We ran RPBE-D3//r2SCAN+rVV10 on RuCp2 adsorbed on α-cristobalite SiO2(101) with 2.4 OSiMe3 and 2.4 OH per nm² (molecularly adsorbed at 0.61 per nm²) (remark: not checked against measurements; one of several forms of this termination) and found that its adsorbate binding energy E_b (more negative = stronger binding) is -0.51 eV. We ran rev-vdW-DF2//r2SCAN+rVV10 on RuCp2 adsorbed on Si(100)-(2×1), with one H on each dimer atom (molecularly adsorbed at 0.85 per nm²) (remark: not checked against measurements) and found that its adsorbate binding energy E_b (more negative = stronger binding) is -0.51 eV. When Mo(N(CH3)2)4 adsorbed on Mo(110) precovered with 9.1 NH per nm² (1.75 nm² cell) is calculated with RPBE//rev-vdW-DF2 (remark: the same calculation in rev-vdW-DF2 missed its lab check on clean surfaces; the layer rearranges into a higher form than its reference, and a lower one may exist), the adsorption energy ΔE_ads (exothermic negative) is 2.77 eV. We ran RPBE-D3//r2SCAN+rVV10 on NH2 on am-Al2O3 with a surface OH concentration of 7.2×10¹⁴ cm⁻² (molecularly adsorbed at 0.90 per nm²) (remark: not checked against measurements; one small patch, and a learned potential made the glass; the surface is metastable, as it has a lower form) and found that its adsorbate binding energy E_b (more negative = stronger binding) is -0.96 eV. When HCN adsorbed on Ru(10-15) is calculated with rev-vdW-DF2 (remark: this method missed its lab check), the adsorption energy ΔE_ads (exothermic negative) is -2.68 eV and the reaction energy to form it from the gases CH4, NH3 and H2 is 0.53 eV. We ran r2SCAN+rVV10 on hydroxylated monoclinic HfO2(-111) (2.3 terminal OH and 2.3 bridging OH per nm²) with adsorbed H2Se (molecularly adsorbed at 0.76 per nm²) (remark: not checked against measurements; at best metastable, as a reacted form is lower in r2SCAN+rVV10) and found that its adsorbate binding energy E_b (more negative = stronger binding) is -0.74 eV. When Al(EtCp) adsorbed on Al/Co-terminated CoAl(110) is calculated with optB88-vdW//rev-vdW-DF2 (remark: the same calculation in rev-vdW-DF2 missed its lab check), the adsorption energy ΔE_ads (exothermic negative) is -3.17 eV and the formation energy with Al(s), CH4(g) and H2(g) as reference states is 4.55 eV. We ran r2SCAN+rVV10 on Ta(NtBu)(NEt2)3 adsorbed on a free sheet of graphene (coverage 0.68 per nm², intact) (remark: not checked against measurements) and found that its adsorbate binding energy E_b (more negative = stronger binding) is -0.97 eV. When an enolic acetylacetone molecule adsorbed on a clean TiN(100) slab (molecularly adsorbed at 0.86 per nm²) is calculated with vdW-DF2 (remark: the same calculation in r2SCAN+rVV10 missed its lab check), the adsorbate binding energy E_b (more negative = stronger binding) is -1.54 eV. We ran r2SCAN+rVV10 on SiF4 adsorbed on β-Si3N4(0001) with 6.0 NH2 and 6.0 NH per nm² (coverage 0.67 per nm², intact) (remark: not checked against measurements) and found that its adsorbate binding energy E_b (more negative = stronger binding) is -0.80 eV. When ZnMe2 adsorbed on hydroxylated anatase TiO2(001), with 4.7 terminal OH per nm² (molecularly adsorbed at 0.78 per nm²) is calculated with HSE06-D3//r2SCAN+rVV10 (remark: not checked against measurements; the real surface's reconstruction is left out), the adsorbate binding energy E_b (more negative = stronger binding) is -0.63 eV. When BHCl2 on Rh(111) is calculated with RPBE//rev-vdW-DF2 (remark: the same calculation in rev-vdW-DF2 missed its lab check), the adsorption energy ΔE_ads (exothermic negative) is -0.66 eV and the reaction energy to form it from the gases HCl, BH3 and H2 is -2.28 eV.